Computed values

RbYIn2I6 in R3, rhombohedral, neutral Y self-interstitial (Y_{i}), calculated in a cell of 30 atoms by r2SCAN → total spin moment per cell 0.998 Bohr magnetons, maximum spin magnetic moment on a single atom 0.294 Bohr magnetons
La3YO6 in R-3, rhombohedral, Ti-on-Y substitution (Ti_{Y}) (site 1 of 2), substitution level 1/4 by PBEsol → total spin moment per cell 1 Bohr magnetons, maximum spin magnetic moment on a single atom 0.558 Bohr magnetons
KInH in R-3m, rhombohedral, neutral K vacancy (V_{K}), calculated in a cell of 24 atoms by HSE06 (remark: doubtful) → total spin moment per cell 0.000 Bohr magnetons, maximum spin magnetic moment on a single atom 0.000 Bohr magnetons
Sr2TeI2 in P-3m1, Sb substituting for Te, 1 in 7 by LDA → total spin moment per cell 1 Bohr magnetons, maximum spin magnetic moment on a single atom 0.523 Bohr magnetons
KBOC in R3m, rhombohedral, neutral K vacancy (V_{K}), calculated in a cell of 60 atoms by HSE06 (remark: doubtful) → total spin moment per cell 1 Bohr magnetons
TlAlI4 in P21/c, monoclinic, neutral interstitial Cu (Cu_{i}), calculated in a cell of 24 atoms by r2SCAN → total spin moment per cell 1 Bohr magnetons, maximum spin magnetic moment on a single atom 0.122 Bohr magnetons
zinc telluride, vanadium-on-Zn substitution, 12.5% V doping by HSE06 → total spin moment per cell 3 Bohr magnetons, maximum spin magnetic moment on a single atom 2.590 Bohr magnetons
chalcopyrite zinc silicon phosphide, Ir-on-Si substitution (Ir_{Si}), substitution level 1/10 by PBEsol → total spin moment per cell 1 Bohr magnetons, maximum spin magnetic moment on a single atom 0.232 Bohr magnetons